[HSE06] monoclinic HfO₂ [P2₁/c], Nb(Hf)–Sc(Hf) complex, charge -1, spin 1/2, about C1 symmetry, nucleus: Hf with 7 O at 2.05 to 2.26 Å, 3.29 Å from the atom with the most spin (remark: hardly checked against measurements for such a metal; the isotropic part lacks core polarization): smallest-magnitude principal value of the ¹⁷⁷Hf hyperfine tensor = 7.52 MHz, intermediate-magnitude principal value of the ¹⁷⁷Hf hyperfine tensor = 7.87 MHz, ¹⁷⁷Hf A-tensor eigenvalue of largest magnitude = 8.59 MHz